r2SCAN+rVV10 predicts that Hf0.5Zr0.5O2 in the polar orthorhombic phase (space group Pca2_1, No. 29) with uncompensated V_O on 3.12% of O sites (single-domain (111) epitaxial film at +2% in-plane biaxial strain, single Hf16Zr16O62 SQS, 1 ∥ long axis, 3 ∥ polarization defined relative to the fluorite phase) (remark: not checked against measurements) has an elastic constant C11 of 323 GPa, an elastic constant C22 of 369 GPa, an elastic constant C33 of 348 GPa, an elastic constant C23 of 109 GPa, an elastic constant C13 of 86 GPa and an elastic constant C12 of 117 GPa.
r2SCAN+rVV10 gives polar orthorhombic (Pca21) ZrO2 with Sr on 3.12% of the cation sites and compensating vacancies on 1.56% of the O sites ((111) film at 0% biaxial strain, one quasi-random Zr31SrO63 cell, single domain, axis 1 the long one and 3 along the polarization as counted from fluorite) (remark: not checked against measurements) an elastic constant C11 of 359 GPa, an elastic constant C22 of 362 GPa, an elastic constant C33 of 358 GPa, an elastic constant C23 of 119 GPa, an elastic constant C13 of 109 GPa and an elastic constant C12 of 140 GPa.
r2SCAN gives polar Pca2₁ ZrO2 with cation-site fractions of 6.25% Sc and 3.12% Mo (fully relaxed, one Zr29Sc2MoO64 special quasirandom structure (SQS), single-domain, x_1 along the long axis and x_3 along P, with P referenced to fluorite) (remark: not checked against measurements) an elastic constant C11 of 294 GPa, an elastic constant C22 of 363 GPa, an elastic constant C33 of 362 GPa, an elastic constant C23 of 111 GPa, an elastic constant C13 of 74 GPa and an elastic constant C12 of 103 GPa.
r2SCAN gives wurtzite GaN with Fe on 25% of the cation sites (stress-free, one quasi-random Ga36Fe12N48 cell, single domain) (remark: not checked against measurements; the gap is narrow, which makes responses unsure; an electronic state is unsure) an elastic constant C11 of 327 GPa, an elastic constant C12 of 137 GPa, an elastic constant C13 of 111 GPa, an elastic constant C33 of 351 GPa and an elastic constant C44 of 84 GPa.
PBEsol predicts that Zn and Si co-doped wurtzite AlN (8.33% and 8.33% of cation sites, respectively) (single-domain (0001) epitaxial film, 0% biaxial strain, alloy modeled by one Al40Zn4Si4N48 SQS) (remark: not checked against measurements) has an elastic constant C11 of 368 GPa, an elastic constant C12 of 135 GPa, an elastic constant C13 of 107 GPa, an elastic constant C33 of 352 GPa and an elastic constant C44 of 105 GPa.
r2SCAN+rVV10 gives the noncentrosymmetric orthorhombic Pca2₁ polymorph of Hf0.5Zr0.5O2 (single-domain (001) epitaxial film at 0% in-plane biaxial strain, single Hf16Zr16O64 SQS, 1 ∥ long axis, 3 ∥ polarization defined relative to the fluorite phase) (remark: not checked against measurements) an elastic constant C11 of 396 GPa, an elastic constant C22 of 404 GPa, an elastic constant C33 of 391 GPa, an elastic constant C23 of 131 GPa, an elastic constant C13 of 116 GPa and an elastic constant C12 of 154 GPa.
HSE06 predicts that polar orthorhombic (Pca21) Hf0.5Zr0.5O2 with Sb on 18.8% of the cation sites and compensating vacancies on 4.69% of the O sites (stress-free, one quasi-random Hf13Zr13Sb6O61 cell, single domain, axis 1 the long one and 3 along the polarization as counted from fluorite) (remark: not checked against measurements) has an elastic constant C11 of 228 GPa, an elastic constant C22 of 272 GPa, an elastic constant C33 of 291 GPa, an elastic constant C23 of 85 GPa, an elastic constant C13 of 51 GPa and an elastic constant C12 of 76 GPa.
r2SCAN+rVV10 predicts that polar orthorhombic (Pca21) ZrO2 with 12.5% Ce on the cation sites, the dopants filling adjacent cation planes in turn, normal to the b axis (fully relaxed (zero stress), Zr28Ce4O64 supercell, single ferroelectric domain, Voigt axes 1 ∥ long lattice vector and 3 ∥ P counted from fluorite) (remark: not checked against measurements) has an elastic constant C11 of 348 GPa, an elastic constant C22 of 380 GPa, an elastic constant C33 of 370 GPa, an elastic constant C23 of 133 GPa, an elastic constant C13 of 117 GPa and an elastic constant C12 of 141 GPa.
PBEsol predicts that the ferroelectric orthorhombic phase of HfO2 with 50% Zr on cation sites, the dopants filling neighbouring cation layers perpendicular to [100] one after another (fully relaxed (zero stress), Hf16Zr16O64 supercell, single ferroelectric domain, Voigt axes 1 ∥ long lattice vector and 3 ∥ P counted from fluorite) (remark: not checked against measurements) has an elastic constant C11 of 382 GPa, an elastic constant C22 of 388 GPa, an elastic constant C33 of 376 GPa, an elastic constant C23 of 128 GPa, an elastic constant C13 of 116 GPa and an elastic constant C12 of 151 GPa.
HSE06 predicts that w-ZnO:Mg with Mg at 4.17% of cation sites (zero stress, single Zn46Mg2O48 SQS, monodomain state) (remark: not checked against measurements) has an elastic constant C11 of 212 GPa, an elastic constant C12 of 120 GPa, an elastic constant C13 of 104 GPa, an elastic constant C33 of 217 GPa and an elastic constant C44 of 43 GPa.
PBEsol predicts that Mg and Zr co-doped wurtzite Al0.75Sc0.25N (8.33% and 8.33% of cation sites, respectively) (zero stress, single Al28Sc12Zr4Mg4N48 SQS, monodomain state) (remark: not checked against measurements) has an elastic constant C11 of 278 GPa, an elastic constant C12 of 145 GPa, an elastic constant C13 of 131 GPa, an elastic constant C33 of 161 GPa and an elastic constant C44 of 94 GPa.
PBEsol predicts that polar orthorhombic (Pca21) ZrO2 with Y on 18.8% of the cation sites and compensating vacancies on 4.69% of the O sites (stress-free, one quasi-random Zr26Y6O61 cell, single domain, axis 1 the long one and 3 along the polarization as counted from fluorite) (remark: not checked against measurements; the polar phase is strongly distorted; a more distorted form of the stress-free polar phase is lower) has an elastic constant C11 of 297 GPa, an elastic constant C22 of 364 GPa, an elastic constant C33 of 368 GPa, an elastic constant C23 of 128 GPa, an elastic constant C13 of 100 GPa and an elastic constant C12 of 121 GPa.
r2SCAN+rVV10 gives polar orthorhombic (Pca21) ZrO2 with Ca on 6.25% of the cation sites and W on 6.25% of the cation sites (stress-free, one quasi-random Zr28Ca2W2O64 cell, single domain, axis 1 the long one and 3 along the polarization as counted from fluorite) (remark: not checked against measurements) an elastic constant C11 of 334 GPa, an elastic constant C22 of 362 GPa, an elastic constant C33 of 352 GPa, an elastic constant C23 of 118 GPa, an elastic constant C13 of 99 GPa and an elastic constant C12 of 128 GPa.
LDA gives Si-doped wurtzite GaN with Si on 18.8% of cation sites and charge-compensating vacancies on 6.25% of cation sites (zero stress, single Ga36Si9N48 SQS, monodomain state) (remark: not checked against measurements) an elastic constant C11 of 345 GPa, an elastic constant C12 of 126 GPa, an elastic constant C13 of 92 GPa, an elastic constant C33 of 375 GPa and an elastic constant C44 of 93 GPa.
r2SCAN gives Hf-doped wurtzite Al0.67Sc0.33N with Hf on 6.25% of cation sites and charge-compensating vacancies on 2.08% of cation sites (zero stress, single Al28Sc16Hf3N48 SQS, monodomain state) (remark: not checked against measurements) an elastic constant C11 of 287 GPa, an elastic constant C12 of 147 GPa, an elastic constant C13 of 128 GPa, an elastic constant C33 of 193 GPa and an elastic constant C44 of 102 GPa.
r2SCAN+rVV10 predicts that wurtzite Al0.83Sc0.17N with oxygen substituted on 6.25% of anion sites and a compensating cation-vacancy concentration of 2.08% of cation sites (zero stress, single Al39Sc8N45O3 SQS, monodomain state) (remark: not checked against measurements) has an elastic constant C11 of 339 GPa, an elastic constant C12 of 142 GPa, an elastic constant C13 of 121 GPa, an elastic constant C33 of 266 GPa and an elastic constant C44 of 107 GPa.
LDA predicts that w-ZnO:Be with Be at 8.33% of cation sites (single-domain (0001) epitaxial film, -1% biaxial strain, alloy modeled by one Zn44Be4O48 SQS) (remark: not checked against measurements) has an elastic constant C11 of 233 GPa, an elastic constant C12 of 143 GPa, an elastic constant C13 of 128 GPa, an elastic constant C33 of 270 GPa and an elastic constant C44 of 40 GPa.
r2SCAN+rVV10 predicts that w-ZnO:Mg with Mg at 50% of cation sites (single-domain (0001) epitaxial film, +1% biaxial strain, alloy modeled by one Zn24Mg24O48 SQS) (remark: not checked against measurements) has an elastic constant C11 of 203 GPa, an elastic constant C12 of 115 GPa, an elastic constant C13 of 106 GPa, an elastic constant C33 of 155 GPa and an elastic constant C44 of 50 GPa.
PBEsol gives Pca2₁ Hf0.5Zr0.5O2 with 6.25% Cd on cation sites, compensated by vacancies on 3.12% of O sites (fully relaxed, one Hf15Zr15Cd2O62 special quasirandom structure (SQS), single-domain, x_1 along the long axis and x_3 along P, with P referenced to fluorite) (remark: not checked against measurements) an elastic constant C11 of 345 GPa, an elastic constant C22 of 350 GPa, an elastic constant C33 of 356 GPa, an elastic constant C23 of 125 GPa, an elastic constant C13 of 118 GPa and an elastic constant C12 of 142 GPa.
PBEsol gives wurtzite AlN with Be on 4.17% of the cation sites and Si on 4.17% of the cation sites (stress-free, one quasi-random Al44Be2Si2N48 cell, single domain) (remark: not checked against measurements) an elastic constant C11 of 380 GPa, an elastic constant C12 of 135 GPa, an elastic constant C13 of 106 GPa, an elastic constant C33 of 356 GPa and an elastic constant C44 of 112 GPa.
r2SCAN gives polar orthorhombic (Pca21) Hf0.5Zr0.5O2 with Lu on 12.5% of the cation sites and compensating vacancies on 3.12% of the O sites (stress-free, one quasi-random Hf14Zr14Lu4O62 cell, single domain, axis 1 the long one and 3 along the polarization as counted from fluorite) (remark: not checked against measurements) an elastic constant C11 of 331 GPa, an elastic constant C22 of 383 GPa, an elastic constant C33 of 389 GPa, an elastic constant C23 of 130 GPa, an elastic constant C13 of 108 GPa and an elastic constant C12 of 138 GPa.
r2SCAN predicts that nitrogen-doped polar orthorhombic ZrO2 (space group Pca2_1), N on 3.12% of anion sites, compensating V_O on 1.56% of O sites (monodomain (111) film under 0% biaxial epitaxial strain, Zr32O61N2 cell, long axis along 1, polarization (relative to fluorite) along 3) (remark: not checked against measurements) has an elastic constant C11 of 356 GPa, an elastic constant C22 of 386 GPa, an elastic constant C33 of 389 GPa, an elastic constant C23 of 130 GPa, an elastic constant C13 of 107 GPa and an elastic constant C12 of 138 GPa.
r2SCAN predicts that Pca2₁ HfO2 with 6.25% In on cation sites, compensated by vacancies on 1.56% of O sites (single-domain (001) epitaxial film at -2% in-plane biaxial strain, single Hf30In2O63 SQS, 1 ∥ long axis, 3 ∥ polarization defined relative to the fluorite phase) (remark: not checked against measurements) has an elastic constant C11 of 447 GPa, an elastic constant C22 of 417 GPa, an elastic constant C33 of 438 GPa, an elastic constant C23 of 155 GPa, an elastic constant C13 of 141 GPa and an elastic constant C12 of 196 GPa.
r2SCAN+rVV10 predicts that wurtzite Ga0.75Sc0.25N with B on 16.7% of the cation sites (stress-free, one quasi-random Ga28Sc12B8N48 cell, single domain) (remark: not checked against measurements) has an elastic constant C11 of 306 GPa, an elastic constant C12 of 147 GPa, an elastic constant C13 of 128 GPa, an elastic constant C33 of 272 GPa and an elastic constant C44 of 84 GPa.
HSE06 predicts that Gd,Ga-codoped polar orthorhombic (Pca2_1) Hf0.5Zr0.5O2 with Gd on 6.25% and Ga on 6.25% of the cation sites and compensating vacancies on 3.12% of the O sites (fully relaxed, one Hf14Zr14Gd2Ga2O62 special quasirandom structure (SQS), single-domain, x_1 along the long axis and x_3 along P, with P referenced to fluorite) (remark: not checked against measurements) has an elastic constant C11 of 322 GPa, an elastic constant C22 of 391 GPa, an elastic constant C33 of 385 GPa, an elastic constant C23 of 129 GPa, an elastic constant C13 of 101 GPa and an elastic constant C12 of 127 GPa.
LDA predicts that Pca2₁ ZrO2 with 6.25% Y on cation sites, compensated by vacancies on 1.56% of O sites (single-domain (001) epitaxial film at +2% in-plane biaxial strain, single Zr30Y2O63 SQS, 1 ∥ long axis, 3 ∥ polarization defined relative to the fluorite phase) (remark: not checked against measurements) has an elastic constant C11 of 301 GPa, an elastic constant C22 of 358 GPa, an elastic constant C33 of 334 GPa, an elastic constant C23 of 114 GPa, an elastic constant C13 of 99 GPa and an elastic constant C12 of 106 GPa.
r2SCAN gives La-doped ferroelectric orthorhombic HfO2 (Pca2_1) with 12.5% of the cations substituted, the dopants clustered on neighboring sites and charge-compensating vacancies on 3.12% of the O sites (fully relaxed (zero stress), Hf28La4O62 supercell, single ferroelectric domain, Voigt axes 1 ∥ long lattice vector and 3 ∥ P counted from fluorite) (remark: not checked against measurements; the polar phase is strongly distorted) an elastic constant C11 of 318 GPa, an elastic constant C22 of 373 GPa, an elastic constant C33 of 377 GPa, an elastic constant C23 of 137 GPa, an elastic constant C13 of 115 GPa and an elastic constant C12 of 131 GPa.
r2SCAN gives Pca2₁ HfO2 with 18.8% Sm on cation sites, compensated by vacancies on 4.69% of O sites (fully relaxed, one Hf26Sm6O61 special quasirandom structure (SQS), single-domain, x_1 along the long axis and x_3 along P, with P referenced to fluorite) (remark: not checked against measurements; the polar phase is strongly distorted) an elastic constant C11 of 332 GPa, an elastic constant C22 of 377 GPa, an elastic constant C33 of 373 GPa, an elastic constant C23 of 131 GPa, an elastic constant C13 of 111 GPa and an elastic constant C12 of 124 GPa.
LDA predicts that Ca and Ti co-doped wurtzite AlN (8.33% and 8.33% of cation sites, respectively) (single-domain (0001) epitaxial film, -2% biaxial strain, alloy modeled by one Al40Ca4Ti4N48 SQS) (remark: not checked against measurements) has an elastic constant C11 of 355 GPa, an elastic constant C12 of 166 GPa, an elastic constant C13 of 128 GPa, an elastic constant C33 of 335 GPa and an elastic constant C44 of 87 GPa.
r2SCAN predicts that Be,O-codoped wurtzite Al0.75Sc0.25N with 2.08% of the cation sites occupied by Be and 2.08% of the anion sites by O (zero stress, single Al35Sc12BeN47O SQS, monodomain state) (remark: not checked against measurements) has an elastic constant C11 of 324 GPa, an elastic constant C12 of 143 GPa, an elastic constant C13 of 125 GPa, an elastic constant C33 of 246 GPa and an elastic constant C44 of 106 GPa.
r2SCAN predicts that polar orthorhombic (Pca21) ZrO2 with Lu on 6.25% of the cation sites and compensating vacancies on 1.56% of the O sites ((001) film at +2% biaxial strain, one quasi-random Zr30Lu2O63 cell, single domain, axis 1 the long one and 3 along the polarization as counted from fluorite) (remark: not checked against measurements) has an elastic constant C11 of 215 GPa, an elastic constant C22 of 345 GPa, an elastic constant C33 of 342 GPa, an elastic constant C23 of 106 GPa, an elastic constant C13 of 63 GPa and an elastic constant C12 of 62 GPa.
r2SCAN+rVV10 gives La,Y-codoped polar orthorhombic (Pca2_1) Hf0.5Zr0.5O2 with La on 3.12% and Y on 3.12% of the cation sites and compensating vacancies on 1.56% of the O sites (fully relaxed, one Hf15Zr15LaYO63 special quasirandom structure (SQS), single-domain, x_1 along the long axis and x_3 along P, with P referenced to fluorite) (remark: not checked against measurements) an elastic constant C11 of 373 GPa, an elastic constant C22 of 370 GPa, an elastic constant C33 of 369 GPa, an elastic constant C23 of 120 GPa, an elastic constant C13 of 113 GPa and an elastic constant C12 of 144 GPa.